Simulation summary

Crystal  System  Theory  Remark  ⁷¹Ga quadrupole coupling C_Q (eQV_zz/h) [MHz]
non-crystalline InGaZnO4  Ga atom (bonded to 4 O; 3.23 Å from the defect) at interstitial H (charge -1; as H on metal; nearest metals In at 1.9 Å, In at 2.0 Å, Ga at 3.2 Å, Ga at 3.3 Å and Ga at 3.4 Å)  LAK on r²SCAN geometries  such values missed their lab check; a learned potential made the glass; usually not the lowest form at this charge; includes a lasting rearrangement of the glass  16.8